| crystal | symmetry | system | theory | remark | result |
|---|---|---|---|---|---|
| Al2GaAs3 | Cm, No. 8 | - | DFT-PBEsol | - | volume 23.0 Å^3/atom |
| ZnCaP (110) surface | C2/m, No. 12 | 11.2 Å film | AM05 | - | work function Φ 3.13 eV |
| RuBa3O5 | Immm, No. 71 | - | OFR2 | - | calculated band-gap energy 0.00 eV |
| CrScNa2Se4 | P2/m, No. 10 | substitutional arsenic on the selenium site (As_Se) (next to 1 Cr, 3 Na and 2 Sc), 1 in 16 | LDA+U | doubtful: the moment doesn't fit the electron count, so bands are partly filled on this k-mesh | net magnetic moment of the simulation cell (spin only) 11.27 Bohr magnetons; largest atomic spin magnetic moment 3.237 Bohr magnetons |
| CoFe2Mn (110) surface | Pmm2, No. 25 | 7.9 Å film | DFT-HSE06 | - | DOS near E_F (about ±0.2 eV) 0.208 states/eV per atom; spin polarisation of the electronic states near the Fermi level 4.91 %; largest atomic spin magnetic moment 4.124 Bohr magnetons |
| RuSr3NaO6 | R-3c, No. 167 | neutral sodium-site vacancy (V_Na), 44-atom cell, from the pure elements | MACE-MPA-0 (machine-learned potential) | not the ground state | energy of formation 2.24 eV |
| ordered InP0.25As0.75 (100) surface | Pmn21, No. 31 | 6.4 Å film | HISS | - | calculated smallest direct gap 1.246 eV |
| Cu4Mg2Ca | I4/mmm, No. 139 | - | r2SCAN+rVV10 | - | calculated band-gap energy 0.00 eV |
| vysotskite (PdS) | - | substitutional sodium on the palladium site (Na_Pd) (site 1 of 3), 12.5% Na | DFT-HSE06 | - | calculated occupied-unoccupied gap 0.000 eV; net magnetic moment of the simulation cell (spin only) 0.998 Bohr magnetons; largest atomic spin magnetic moment 0.238 Bohr magnetons |
| InFe3 | P63/mmc, No. 194 | - | DFT-PBEsol | - | magnetic moment 1.67 Bohr magnetons per atom |
| TaNb2VO8 | Imm2, No. 44 | - | DFT-HSE06 | not the ground state; doubtful: it includes the strain energy of another functional's geometry | heat of formation -2.74 eV/atom |
| ordered In0.4Ga0.6P | C2, No. 5 | neutral phosphorus self-interstitial (P_i), 30-atom cell | r2SCANh | - | calculated occupied-unoccupied gap 0.940 eV; net magnetic moment of the simulation cell (spin only) 1 Bohr magnetons; largest atomic spin magnetic moment 0.218 Bohr magnetons |
| ordered In0.75Ga0.25S | P2/m, No. 10 | - | DD-RSH-CAM | - | calculated largest spacing between adjacent energy levels near the Fermi level 2.509 eV; calculated occupied-unoccupied gap 2.509 eV |
| SnAg5 (100) surface | Cmmm, No. 65 | 6.3 Å film | DFT-r2SCAN | - | work function Φ 4.25 eV |
| ordered Hf0.75Ti0.25Se2 | R-3m, No. 166 | neutral oxygen at an interstitial site (O_i), 24-atom cell | r2SCAN+D3(BJ) | - | largest displacement of a host atom 2.429 Å |
| MoWS2Te2 | Pm, No. 6 | isolated sheet, 1 layer | r2SCAN+rVV10 | - | E_vac − E_VBM 5.19 eV |